{"compound": "clean Cu(111) vs. methylated amorphous SiO2 as a proxy for SiOCH, with Si-CH3 and OH densities of 2.8 and 1.4 nm⁻²", "system": "initial uptake of pentakis(dimethylamido)tantalum after the inhibitor bis(dimethylamino)dimethylsilane (100 Pa; a full layer wherever it stays), precursor at 10 Pa", "method": "transition-state theory on rev-vdW-DF2//r2SCAN+rVV10 (no better than guessing on published processes)", "remark": "this method missed its lab check on sticking probabilities; first steps on ideal surfaces, not a film's selectivity; one patch of a glass that a learned potential made; the slab may have a lower form; this approach missed its lab check on selectivity; uptake on Cu(111) may be too high; uptake on SiOCH is rough", "log10 of the uptake rate on Cu(111) over that on SiOCH (150 °C)": 11.1, "log10 of the uptake rate on Cu(111) over that on SiOCH (250 °C)": 9.1, "log10 of the uptake rate on Cu(111) over that on SiOCH (350 °C)": 7.6}